Calculated properties

At the rev-vdW-DF2 level, adsorbed XeF2 on bare Pt(111) (non-dissociative adsorption, θ = 0.94 nm⁻²) (remark: at best metastable, as a reacted form is lower in r2SCAN+rVV10) shows a closest bonding distance of adsorbate F to surface Pt of 2.32 Å.